Simulation summary

BaMg12Au6 (R-3m)
functional: DFT-r2SCAN
states at the Fermi level: 0.38 per eV per atom

Cu7S4 (Pnma)
functional: DFT-r2SCAN
states at the Fermi level: 0.39 per eV per atom

BaInAs (Pnma)
functional: r2SCAN+rVV10
states at the Fermi level: 0.078 per eV per atom

Ni5Zn2GaB2 (P4/mbm)
functional: DFT-r2SCAN
states at the Fermi level: 0.40 per eV per atom

Ti2CrIr2AgAl2 (P-4m2)
functional: DFT-r2SCAN
states at the Fermi level: 0.43 per eV per atom

Zr7Ir2Te2 (Imm2)
functional: DFT-r2SCAN
states at the Fermi level: 0.88 per eV per atom

Y5Bi4Te (Immm)
functional: r2SCAN+rVV10
states at the Fermi level: 0.23 per eV per atom

LaNi3CuZn (P2/m)
functional: DFT-r2SCAN
states at the Fermi level: 0.33 per eV per atom